Calculated properties

- Si(001)-(2×1):H surface, apart from the reacting sites, reaction H2O(g) → OH* + H* (dissociative adsorption) at the two atoms of one dimer (bare Si and bare Si), 2.36 nm² cell: HSE06-D3(BJ)//r2SCAN+rVV10 with a ωB97M-V cluster correction (remark: not checked against measurements) adsorption energy prior to reaction, negative for binding -0.82 eV, ΔE_rxn from the separated reactants to the product -2.83 eV
- α-cristobalite SiO2(101) with 4.9 single silanols per nm², etch step (*O)3TiF + H2O(g) → (*O)2TiF(OH)···*OH (H2O adding across the Ti-O back bond; Ti in place of the reacting Si atom), 1.63 nm² cell: rev-vdW-DF2//r2SCAN+rVV10 (remark: not checked against measurements) pre-reaction adsorption energy (negative = favorable) -0.59 eV, reaction energy ΔEr (product relative to isolated reactants) -0.06 eV, relative energy of the product at the best site found (separated reactants as zero) -0.40 eV